First-principles data

* Sr19In2Sn19O40 (#5): HSE06+D3 net spin moment 0.00 μB/atom
* BaTiNb2Ge2Sb2 (#69): r²SCAN+rVV10 net spin moment 0.00 μB/atom
* tellurium hexafluoride (TeF6) (#148): r²SCAN+rVV10 net spin moment 0.00 μB/atom
* TlMg2AlTe4 (#121): r²SCAN+rVV10 net spin moment 0.00 μB/atom
* Ti3Sn2W2O16 (#41): r²SCAN+rVV10 net spin moment 0.00 μB/atom
* BaCu5Al (#147): DFT (r2SCAN) net spin moment 0.00 μB/atom
* TiGaGe (#129): DFT (r2SCAN) (remark: the magnetic order is undecided) net spin moment 0.09 μB/atom
* Sc3Nb3F20 (#1): DFT (r2SCAN) net spin moment 0.00 μB/atom
* ZnTi2O4 (P41212): DFT (r2SCAN) net spin moment 0.00 μB/atom
* Li12Ni9Al26Si (#164): BEEF-vdW net spin moment 0.00 μB/atom
* V3Ni10Ga (#12): DFT (r2SCAN) (remark: the magnetic order is undecided) net spin moment 0.00 μB/atom
* La2Pt8As (#38): DFT (r2SCAN) net spin moment 0.00 μB/atom
* Ba2SrTeO6 (#148): DFT (r2SCAN) net spin moment 0.00 μB/atom
* Fe26Pt3 (R3m): DFT (r2SCAN) net spin moment 2.55 μB/atom
* TiV2AlB4 (#194): DFT (r2SCAN) net spin moment 0.00 μB/atom
* LiYGe (#216): DFT (r2SCAN) net spin moment 0.00 μB/atom
* Ca2Ta2O7 (Fd-3m): PBE0 net spin moment 0.00 μB/atom
* B2TeO6 (#148): DFT (r2SCAN) net spin moment 0.00 μB/atom
* silicon monotelluride (SiTe) (#160): DFT (r2SCAN) net spin moment 0.00 μB/atom
* Pt9Au6B2 (P31m): DFT (r2SCAN) net spin moment 0.00 μB/atom
* Cs4Ta7Se14 (#6): DFT (r2SCAN) net spin moment 0.00 μB/atom
* NaHf4Al3C5Sb2 (P63/mmc): DFT (r2SCAN) net spin moment 0.00 μB/atom
* AgAl2O4 (P21/m): DFT (r2SCAN) net spin moment 0.00 μB/atom
* K3NaCaCl6 (R-3c): DFT (r2SCAN) net spin moment 0.00 μB/atom